When Ru(CH₃C(CH)C(CH₂)CH₃)(CO)₃* → Ru(CO)₃* + CH₃C(CH)C(CH₂)CH₃* on the Al/Ru-terminated RuAl(110) surface is calculated with harmonic transition-state theory on optB88-vdW//rev-vdW-DF2 (remark: the same calculation in rev-vdW-DF2 missed its lab check on barriers; the barrier may be far too high, as the path may not begin at the reactant's lowest pose), the log10 of the forward rate constant in s⁻¹ (200 °C) is 5.3, the log10 of the forward rate constant in s⁻¹ (300 °C) is 6.9, the log10 of the forward rate constant in s⁻¹ (400 °C) is 8.0 and the log10 of the backward rate constant in s⁻¹ (300 °C, per site at unit coverages) is 5.6.
When interstitial Si in 3C-SiC in F-43m (3C polytype, charge +2, Td symmetry) is calculated with r²SCAN (remark: the ground state's spin is unsure; another spin is lower in r2SCAN), the mean distance from Si to 4 C neighbours (for the defect's Si) is 1.835 Å and the net spin moment is 2 μB.
When subsurface interstitial B under the Si-terminated PtSi(011) surface (axes b < a < c, 1.3 B atoms/nm², most stable site up to 2.37 Å deep) is calculated with BEEF-vdW on rescaled rev-vdW-DF2 geometries (remark: the same calculation in rev-vdW-DF2 missed its lab check on pure metals; a host atom moved far off its site; reference state: metastable, as a structure with a displaced host atom lies lower), the energy relative to B on the surface is 0.42 eV.
When the P21/c monoclinic phase of Hf₀.₂₅Zr₀.₇₅O₂ with Ga dopants at 12.5% of cation sites and charge-neutralizing O vacancies at 3.12% of sites (unstressed, disorder represented by a single Zr₂₁Hf₇Ga₄O₆₂ quasirandom cell) is calculated with r²SCAN (remark: not checked against measurements), the mean optical permittivity is 4.64.
When inward diffusion of F at the Si/Ti-terminated TiSi(210) surface (axes b < c < a, the most weakly bound atom of an adsorbed layer of 10.3 F atoms/nm² (10 per cell), with the others left on the surface, from its most stable site up to 2.15 Å deep to that 2.15 to 4.3 Å deep) is calculated with RPBE on rescaled rev-vdW-DF2 geometries (remark: not checked against measurements; metastable, as a structure with a displaced host atom lies over 1 eV lower; not the effective barrier, as the route passes a lower minimum that would trap the atom), the energy of the saddle point relative to the starting site (without zero-point energy) is 0.69 eV.
When the gas-phase reaction HfF₃I + HI → HfF₂I₂ + HF is calculated with transition-state theory with Eckart tunneling on ωB97M-V//ωB97X-D3(BJ) (remark: this method missed its lab check on rates), the log10 of the reaction probability per collision (100 °C, high-pressure limit) is -9.0, the log10 of the reaction probability per collision (200 °C, high-pressure limit) is -7.9, the log10 of the reaction probability per collision (300 °C, high-pressure limit) is -7.1 and the log10 of the reaction probability per collision (400 °C, high-pressure limit) is -6.6.
We ran rev-vdW-DF2 on bond cleavage in SiI₂OH* yielding SiI₂* and OH* on a hexagonal MoSi₂(10-11) surface terminated by Si atoms (remark: this method missed its lab check) and found that its activation barrier from the adsorbed reactant is 0.12 eV.
We ran PBEsol on r²SCAN geometries on vacancy-assisted Ni migration in titanium aluminum carbide (Ti₂AlC) in P6₃/mmc (on the Al sublattice, in a pair with one Al vacancy) (remark: not checked against measurements; a lower path may be missing; activation energies built on it missed their lab check) and found that its migration barrier (within the (001) plane) is 0.92 eV and its top of the highest hop in which the guest moves (above the lowest guest-vacancy pair) is 0.31 eV.
We ran PBEsol ΔSCF on HSE06 geometries on an O atom (bonded to 3 Al at 1.78 to 2.05 Å; 2.3 Å from the defect's centre; 3.4 Å into the amorphous Al2O3 from the interface at the Ga face (0001) of Al0.25Ga0.75N) at an O vacancy (charge 0; 2.7 Å into the amorphous Al2O3 from the interface at the Ga face (0001) of Al0.25Ga0.75N) in a stack of Al2O3 on Al0.25Ga0.75N(0001) (remark: atoms' shifts narrowly missed their lab check; one small model of the interface; the glass has partly ordered; atoms move off their sites) and found that its core-level O 1s binding-energy shift (relative to the same atom without the defect) is 0.07 eV, its initial-state part of the O 1s shift (relative to the same atom without the defect) is 0.44 eV and its final-state (screening) part of the O 1s shift (relative to the same atom without the defect) is -0.37 eV.
When a Zn atom (bonded to 5 O; to 4 O without the defect; 3.02 Å from the defect) at an O vacancy holding two H (charge +2; as one H on metal and a hydroxyl; the missing O was bonded to 3 In and 1 Zn; nearest metals In at 2.1 Å, In at 2.3 Å, Zn at 2.3 Å, In at 2.6 Å and Ga at 3.3 Å) in amorphous phase of In-Ga-Zn-O with 4:1:1 cation stoichiometry is calculated with HSE06 on r²SCAN geometries (remark: such values missed their lab check; a learned potential made the glass), the quadrupole coupling C_Q of ⁶⁷Zn is 14.2 MHz.
When a V_O defect in the vicinity of the interface between Al₂O₃ and the As-terminated (001) surface of In₀.₅Ga₀.₅As (4.6 Å into the amorphous Al2O3 from interface 2, the lower As-terminated (001) face of In0.5Ga0.5As against Al2O3, at a site bonded to 3 Al, Fermi level at the VBM of In0.5Ga0.5As, against O2 molecules) is calculated with HISS (remark: one site in one model; not checked against measurements), the formation energy (charge 0) is 6.83 eV.
When an O atom (bonded to 2 In and 2 Zn; 2.36 Å from the defect) at interstitial H (charge -1; as a hydroxyl; nearest metals Zn at 2.3 Å, Zn at 2.4 Å, Ga at 2.6 Å, In at 2.6 Å and In at 3.0 Å) in amorphous phase of In-Ga-Zn-O with 1:3:2 cation stoichiometry is calculated with r²SCAN (remark: such values missed their lab check; a learned potential made the glass; metals trap two of the electrons, and in HSE06 such forms are almost never as stable as charge +1), the quadrupole coupling C_Q of ¹⁷O is -1.75 MHz and the field-gradient asymmetry η is 0.36.
When Zn replacing Si near the amorphous SiO₂/amorphous InGaZnO₄ interface (structural model 2) (within a-SiO₂, 1.9 Å beyond interface 2, first shell of 4 O) is calculated with r²SCAN (remark: one site in one model; a metastable level in HSE06; includes a wider rearrangement of the stack; not converged with the cell's size; the same calculation in HSE06 missed its lab check), the transition level above valence band of amorphous InGaZnO4 (-1/-2) is 0.84 eV.
When an O atom (bonded to 5 Zn; to 4 Zn without the defect; 3.59 Å from the defect) at interstitial H (charge +1; as a hydroxyl; nearest metals Zn at 2.4 Å, Zn at 2.4 Å, Zn at 2.5 Å, Zn at 2.8 Å and Zn at 2.8 Å) in amorphous oxide of In and Zn in the atomic ratio 1:5 is calculated with r²SCAN (remark: such values missed their lab check; a learned potential made the glass; the sign means little, as η is near 1), the quadrupole coupling C_Q of ¹⁷O is -2.65 MHz and the field-gradient asymmetry η is 0.97.
We ran rev-vdW-DF2 on the band of the skeletal bend at C bonded to O and Ru (mixed with the skeletal bend at Ru bonded to seven C and O; antisymmetric Ru-C stretch of C bonded to O and Ru; the 2nd highest in wavenumber of 3 such; one mode per cell) at the reacting site before the step O-Ru(C5H5)(CO)2* + H2O → O-Ru(OH)(CO)2* + CpH (earlier: RuCpEt(CO)2 binds at O-H and loses Et as C2H6) on α-cristobalite SiO2(101) with 4.9 single silanols per nm² (1.6 nm² cell) (remark: not checked against measurements) and found that its infrared intensity (per cell, field normal to the surface) is 0.4 km/mol.
When Mo on the Ti site in tetragonal SrTiO₃ (total spin moment of 1 μB in the +1 charge state and 2 μB in the 0 charge state) is calculated with HISS (remark: depends on the cell's size; may include a distortion of the host itself; such barriers missed their lab check, and real ones can be far lower), the classical capture barrier from the configuration-coordinate curves (electron capture at charge +1) is 0.00 eV, the Marcus capture barrier (electron capture at charge +1) is 0.00 eV and the Marcus capture barrier (hole capture at charge 0) is 0.95 eV.